Calculated properties

crystal, space group, functional, remark, formation energy from the elements [eV atom⁻¹]
GaZr4B, P4/mcc, LDA, -, -0.43
ordered Sc3Hf0.5Zr0.5O, Cm, MS0, -, -1.22
Ba4Mg4AlGa3, I4mm, MS0, doubtful: it includes the strain energy of another functional's geometry, -0.28
HfZr3Mo2Si4, Immm, GGA-PBEsol, -, -0.86
RuGe2, C2/m, LDA, doubtful: it includes the strain energy of another functional's geometry, -0.30
AlHgAg2Sc4, R-3m, PET-OMat-S (machine-learned potential), -, -0.37
ordered SnS0.75Te0.25, Cmmm, SCAN, doubtful: it includes the strain energy of another functional's geometry, -0.31
Ca2BiPO6, Cmc21, HSE06, -, -2.62
ZrNaPO5, C2/c, r²SCAN, -, -3.00
Tl3AsO4, P-43n, r²SCAN, -, -1.13
Zn3Nb4, P6/mmm, PET-OMAD-S (machine-learned potential), -, -0.12
SiSb4Se7, P-3m1, GGA-PBEsol, doubtful: it includes the strain energy of another functional's geometry, -0.21